Simulation summary

A surface N atom (bonded to H and 2 Si, and to B of the adsorbate; 0.8 Å below the adsorbate-free surface's top heavy atom) beside intact adsorbed BCl3 on amorphous Si3N4 slab with 4.3 F/nm² and 4.3 NH/nm² on its surface (at a coverage of 0.86/nm²) was studied in r2SCAN ΔSCF on r2SCAN+rVV10 geometries (remark: its lab check passed, but had no case like this; one small patch, and a learned potential made the glass; the surface is metastable, as it has a lower form), where its BE(N 1s) relative to E_vac of the surface prior to adsorption (single-line experimental calibration) equals 404.22 eV, its N 1s binding energy shift relative to the substrate peak equals 1.40 eV, its N 1s initial-state shift vs. the substrate line equals 1.15 eV and its final-state (screening) contribution to the N 1s binding energy shift from the substrate line equals 0.25 eV.
Within r2SCAN ΔSCF on r2SCAN+rVV10 geometries, an N atom (bonded to 3 C; one of 2 alike) of intact adsorbed 1,3-dimethylimidazol-2-ylidene on hydroxylated (001) face of anatase-phase TiO2 bearing 4.7 terminal OH groups per square nanometer (at a coverage of 0.78/nm²) (remark: the real surface's full reconstruction is left out; at best metastable, as a reacted form is lower) is found to have a BE(N 1s) relative to E_vac of the surface prior to adsorption (single-line experimental calibration) of 406.41 eV.
Within HSE06 ΔSCF on r2SCAN+rVV10 geometries, an N atom (in C12H29N3Ta; bonded to C and Ta) of the adsorbed product of the step O-H* + Ta(NtBu)(NEt2)3 → O-Ta(NtBu)(NEt2)2* + HNEt2 on monoclinic ZrO2(001) hydroxylated to 7.5 bridged OH groups/nm² (at a coverage of 0.93/nm²) (remark: its lab check passed, but had no case like this; the product may have lower forms) is found to have a BE(N 1s) relative to E_vac of the surface prior to adsorption (single-line experimental calibration) of 401.35 eV.
Within r2SCAN ΔSCF on r2SCAN+rVV10 geometries, a surface N atom (bonded to 2 H, and to C of the adsorbate; 0.8 Å above the adsorbate-free surface's top heavy atom; one of 2 alike) beside reacted hexafluorobutadiene (turned into C4H4F6N2 (with H4N2 from the slab, on Si)) on dimerized Si(100) (2×1) fully covered by NH2/H pairs, one per dimer, with the NH2 groups in line along one side of the row (at a coverage of 0.85/nm²) (remark: its lab check passed, but had no case like this; other products may be lower) is found to have a BE(N 1s) relative to E_vac of the surface prior to adsorption (single-line experimental calibration) of 404.17 eV.
Within r2SCAN ΔSCF on r2SCAN+rVV10 geometries, an N atom (bonded to 2 C and Hf; one of 2 alike) of intact adsorbed Hf(NMe2)4 on ZnO(0001) (wurtzite, hydroxylated, 5.6 bridging OH/nm²) (at a coverage of 0.92/nm²) (remark: its lab check passed, but had no case like this; the slab has an unscreened polarization field; the slab's own field lowers the top's lines by roughly 0.2 eV against the substrate's; a bond of the surface opens) is found to have a BE(N 1s) relative to E_vac of the surface prior to adsorption (single-line experimental calibration) of 400.31 eV.
Within PBEsol ΔSCF on r2SCAN+rVV10 geometries, an N atom (in C6H14N; bonded to 2 C, and to 2 Cu of the surface) of the adsorbed product of the step SiH3(NiPr2) → SiH3* + NiPr2* on pristine copper (111) substrate (at a coverage of 1.14/nm²) (remark: its lab check passed, but had no case like this; the product may have lower forms) is found to have a BE(N 1s) relative to the Fermi edge with single-line experimental calibration of 397.54 eV.
A surface N atom (bonded to 3 H and Al; donating 2 H bonds to F, donating an H bond to N; 0.1 Å above the adsorbate-free surface's top heavy atom) beside intact adsorbed WF6 on AlN(10-10), with one NH2 on each top Al and one H on each top N (coverage 1.08 per nm²) was studied in HSE06 ΔSCF on r2SCAN+rVV10 geometries (remark: its lab check passed, but had no case like this; at best metastable, as a reacted form is lower; a bond of the surface opens), where its BE(N 1s) relative to E_vac of the surface prior to adsorption (single-line experimental calibration) equals 404.25 eV and its N 1s binding energy shift relative to the substrate peak equals 3.31 eV.
Within HSE06 ΔSCF on r2SCAN+rVV10 geometries, an N atom (bonded to 2 C and Si, and to Hf of the surface) of intact adsorbed SiH2(NMe2)2 on amorphous HfO2 with 6.7 OH per nm² (coverage 0.84 per nm²) (remark: its lab check passed, but had no case like this; one small patch, and a learned potential made the glass) is found to have a BE(N 1s) relative to E_vac of the surface prior to adsorption (single-line experimental calibration) of 403.61 eV.
Within PBEsol ΔSCF on r2SCAN+rVV10 geometries, an N atom (bonded to C and W, and to Ta of the surface) of intact adsorbed W(NtBu)2(NMe2)2 on structurally distorted (100)-oriented cubic TaN with a bare surface (at a coverage of 0.65/nm²) (remark: its lab check passed, but had no case like this; the thin slab distorts; the surface is metastable, as it has a lower form; the slab is probably too thin, so it may be 0.4 eV off; at best metastable, as a reacted form is lower; a bond of the surface opens) is found to have a BE(N 1s) relative to the Fermi edge with single-line experimental calibration of 397.83 eV and a N 1s binding energy shift relative to the substrate peak of -0.80 eV.
Within HSE06 ΔSCF on r2SCAN+rVV10 geometries, a surface N atom (bonded to 3 Ga, and to Zr of the adsorbate; 0.1 Å below the adsorbate-free surface's top heavy atom; one of 2 alike) beside intact adsorbed ZrCl4 on bare GaN (10-10) substrate (at a coverage of 1.01/nm²) (remark: its lab check passed, but had no case like this) is found to have a BE(N 1s) relative to E_vac of the surface prior to adsorption (single-line experimental calibration) of 401.84 eV and a N 1s binding energy shift relative to the substrate peak of 0.05 eV.
An N atom (in a molecule with no bond to the surface; bonded to 2 C and Si) of intact adsorbed SiH3(NiPr2) on pristine rhodium (111) substrate (at a coverage of 1.01/nm²) was studied in r2SCAN ΔSCF on r2SCAN+rVV10 geometries (remark: its lab check passed, but had no case like this; at best metastable, as a reacted form is lower; the hole is probably overscreened in this small cell), where its BE(N 1s) relative to the Fermi edge with single-line experimental calibration equals 397.91 eV.
Within r2SCAN ΔSCF on r2SCAN+rVV10 geometries, an N atom (in C16H41HfN4, which has no bond to the surface; bonded to H, 2 C and Hf) of reacted Hf(NEt2)4 (turned into C16H41HfN4 (with H from the slab, with no bond to the surface)) on Ru(0001), with a full layer of H in fcc hollows (coverage 0.63 per nm²) (remark: its lab check passed, but had no case like this; other products may be lower; the hole is probably overscreened in this small cell) is found to have a BE(N 1s) relative to the Fermi edge with single-line experimental calibration of 400.80 eV.
Within HSE06 ΔSCF on r2SCAN+rVV10 geometries, an N atom (in a molecule with no bond to the surface; bonded to 2 C and Si; accepting an H bond from O) of intact adsorbed SiH3(NiPr2) on amorphous InGaZnO4 with 6.9 OH per nm² (coverage 0.86 per nm²) (remark: its lab check passed, but had no case like this; one small patch, and a learned potential made the glass; the surface is metastable, as it has a lower form) is found to have a BE(N 1s) relative to E_vac of the surface prior to adsorption (single-line experimental calibration) of 403.42 eV.
Within r2SCAN ΔSCF on r2SCAN+rVV10 geometries, an N atom (bonded to 2 C and Hf, and to Ir of the surface; one of 2 alike) of intact adsorbed Hf(NEtMe)4 on pristine iridium (111) substrate (at a coverage of 0.63/nm²) (remark: its lab check passed, but had no case like this) is found to have a BE(N 1s) relative to the Fermi edge with single-line experimental calibration of 397.87 eV.
Within r2SCAN ΔSCF on r2SCAN+rVV10 geometries, an N atom (in C2H6N; bonded to 2 C, and to C of the surface) of reacted SiMe3(NMe2) (split into C3H9Si (on O) and C3H9N (with CH3 from the slab, with no bond to the surface)) on (101) face of alpha-cristobalite (SiO2) bearing 4.9 OCH3 groups per square nanometer (at a coverage of 0.61/nm²) (remark: its lab check passed, but had no case like this; other products may be lower) is found to have a BE(N 1s) relative to E_vac of the surface prior to adsorption (single-line experimental calibration) of 403.89 eV.
Within PBEsol ΔSCF on r2SCAN+rVV10 geometries, an N atom (in C9H24N3Zr; bonded to 2 C and Zr, and to 2 Mo of the surface) of reacted Zr(NEtMe)4 (split into C9H24N3Zr (on Mo and O) and C3H8N (on Mo)) on Mo(110) slab with a p(2×1) array of O adatoms in threefold-coordinated hollows (½ monolayer) (at a coverage of 0.55/nm²) (remark: its lab check passed, but had no case like this; other products may be lower) is found to have a BE(N 1s) relative to the Fermi edge with single-line experimental calibration of 398.74 eV.
An N atom (in NH2; bonded to 2 H, and to 2 Al of the surface; one of 2 alike) of the adsorbed product of the step N2H4 → NH2* + NH2* (N2H4 dissociates at its N-N bond) on pristine aluminum (111) substrate (at a coverage of 0.91/nm²) was studied in RPBE ΔSCF on r2SCAN+rVV10 geometries (remark: its lab check passed, but had no case like this; the product may have lower forms), where its BE(N 1s) relative to the Fermi edge with single-line experimental calibration equals 398.80 eV.
Within RPBE ΔSCF on r2SCAN+rVV10 geometries, a surface N atom (bonded to 5 Ti, and to Hf of the adsorbate; 0.1 Å above the adsorbate-free surface's top heavy atom) beside the adsorbed product of the step Hf(NMe2)3* → Hf(NMe2)2* + NMe2* (earlier: Hf(NMe2)4 dissociates at its bond to NMe2) on bare TiN(100) (coverage 0.86 per nm²) (remark: its lab check passed, but had no case like this; the program warned about the relaxation's electronic state; the product may have lower forms) is found to have a BE(N 1s) relative to the Fermi edge with single-line experimental calibration of 397.19 eV and a N 1s binding energy shift relative to the substrate peak of -0.03 eV.